Simulation summary

orthorhombic Ag2CdGeS4 (Pna2_1), gallium-for-cadmium substitution (Ga(Cd)), sublattice concentration 1/4; DFT (PBEsol); energy of substitution 0.64 eV